Simulation summary

Q: What does r2SCAN+D3(BJ) give for HfTiNbTe6 (Cm)?
A: The average distance d_avg from Hf to the 6 nearest atoms is 2.852 angstrom and the average distance d_avg from Ti to the 6 nearest atoms is 2.778 angstrom.